WTiO4 in Pmmm, -1.5% biaxial strain in the (100) plane by r2SCAN → a 2.903 Å, b-axis lattice constant 6.658 Å, c lattice constant 6.673 Å, density ρ 7.614 g cm⁻³, mean nearest-neighbour (NN) spacing 1.955 Å, shortest W–X distance (X in the first shell) 1.930 Å
WMoSe2S2 in P-6m2 by PBE+D3(BJ) → a 3.213 Å, c lattice constant 12.40 Å, density ρ 7.514 g cm⁻³, mean nearest-neighbour (NN) spacing 2.469 Å
Nb₄TaN₅ in Cm, no. 8 by r2SCAN → a 7.699 Å, b-axis lattice constant 2.950 Å, c lattice constant 10.04 Å, density ρ 9.527 g cm⁻³, mean nearest-neighbour (NN) spacing 2.225 Å, interaxial angle β in the conventional cell 107.8 deg
AlGa₂NP₂ in Imm2, no. 44 by PBEsol → a 3.614 Å, b-axis lattice constant 3.667 Å, c lattice constant 15.03 Å, density ρ 4.041 g cm⁻³, mean nearest-neighbour (NN) spacing 2.160 Å
HgCdSTe in P3m1, no. 156 by PBE → a 4.457 Å, c lattice constant 7.287 Å, density ρ 6.260 g cm⁻³, mean nearest-neighbour (NN) spacing 2.647 Å, shortest Cd–X distance (X in the first shell) 2.550 Å, d_max from Cd to its first coordination shell 2.804 Å
Ge₂ZrTiO₆ in P4/mmm, no. 123 by PBEsol → a 3.993 Å, c lattice constant 7.893 Å, density ρ 5.019 g cm⁻³, mean nearest-neighbour (NN) spacing 2.095 Å
Ni₈NbTa₃ in P3m1, no. 156 by r2SCAN → a 4.757 Å, c lattice constant 7.737 Å, density ρ 12.11 g cm⁻³, mean nearest-neighbour (NN) spacing 2.484 Å, shortest Ni–X distance (X in the first shell) 2.349 Å, d_max from Ni to its first coordination shell 2.408 Å
W₂FeCsO₈ in P3̄c1, no. 165 by PBE+U → a 5.820 Å, c lattice constant 16.80 Å
SnHfSeS₃, free-standing 2D crystal, -1% uniaxial strain along the shortest lattice vector by PBEsol → a 7.180 Å, b-axis lattice constant 12.83 Å, mean nearest-neighbour (NN) spacing 2.557 Å, thickness d from the bottommost to the topmost atom 3.306 Å, shortest Se–X distance (X in the first shell) 2.652 Å, d_max from Se to its first coordination shell 2.726 Å
niobium monohydride (NbH) in I4/mmm, no. 139, (001) plane strained biaxially by -1.5% by r2SCAN → a 3.159 Å, c lattice constant 3.975 Å, density ρ 7.860 g cm⁻³, mean nearest-neighbour (NN) spacing 1.988 Å, shortest H–X distance (X in the first shell) 1.988 Å, d_max from H to its first coordination shell 1.988 Å [experiment: unstrained NbH (phase not stated): density 7.6 g/cm³]
Gd5Fe2B6 in R-3m by PBE+U → a 5.443 Å, c lattice constant 23.57 Å [experiment: a = 5.424, c = 23.44 Å (298 K)]
VTa₃O₁₀ in Amm2, no. 38, (001) plane strained biaxially by -0.8% by r2SCAN → a 6.942 Å, b-axis lattice constant 6.970 Å, c lattice constant 9.299 Å, density ρ 5.564 g cm⁻³, mean nearest-neighbour (NN) spacing 1.812 Å, shortest Ta–X distance (X in the first shell) 1.844 Å